First-principles data

When GaFeSc2C (space group P4/mmm, #123) is calculated with PET-OMat-S (machine-learned potential), the bulk modulus B0 is 123 GPa.
When C20H17N3O3 (space group P1, #1) (at 0.5 GPa) is calculated with CAM-B3LYP, the theoretical minimum direct band gap is 6.933 eV.
When Mn7SrO12 (space group Im-3, #204) (-3% biaxial strain in the (001) plane, other dimensions held) is calculated with PBEsol (remark: doubtful: two programs disagree under PBEsol), the DOS near EF (about ±0.4 eV) is 0.534 states/eV per atom and the spin polarization P close to the Fermi level is -30.87 %.
When Mg2Sn2SbPAs2 (space group P1) is calculated with SevenNet-0 (machine-learned potential), the volume per atom is 29 A^3/atom.